Calculations on Ge grain-boundary diffusion in the (10-12)[1-210] symmetric tilt GB of HCP Ru with r2SCAN meta-GGA (remark: this method missed its lab check) yield a relative stability of substitutional Ge (energy above the lowest-energy Ge state there) of 0.00 eV, a relative energy of the substitutional Ge–vacancy pair on Ru sites, referenced to the most stable Ge state there of 1.13 eV and a relative energy of the Ge interstitial or interstitialcy, referenced to the most stable Ge state there of 3.35 eV.